First-principles data

isolated slab with 6 metal-atom layers built from bulk P42/nmc Hf0.5Zr0.5O2 in the (101) orientation, indexed on a 3.6 × 3.6 × 5.2 Å cell, Hf and Zr in alternate planes, with 2 H2O taken up on each face, doped with 1 Si for Hf per 45 Å² cell, dopants in the outermost cation layer at the face with the higher vacuum level before doping
functional: r2SCAN on r2SCAN+rVV10 geometries
remark: not checked against measurements
energy of solution of silicon from α-cristobalite, releasing monoclinic HfO2: 0.453 eV per Si

freestanding HfO2 membrane with (-111) faces and 6 cation layers, derived from the monoclinic P21/c polymorph, with 2 H2O taken up on each face, doped with 1 Si for Hf per 44 Å² cell, dopants in the second cation layer
functional: PBEsol on r2SCAN+rVV10 geometries
remark: not checked against measurements
energy of solution of silicon from α-cristobalite, releasing monoclinic HfO2: 1.779 eV per Si

isolated slab of 6 cation layers cleaved from bulk rutile TiO2 (P42/mnm) along the (110) plane, bare 2×1 supercell of 38 Å² with 1 Si substituting for Ti, dopants at mid-film
functional: r2SCAN on r2SCAN+rVV10 geometries
remark: not checked against measurements
solution energy (taking up α-cristobalite and giving off rutile TiO2): 1.201 eV per Si
size of the change in the vacuum-level discontinuity caused by doping: 0.17 eV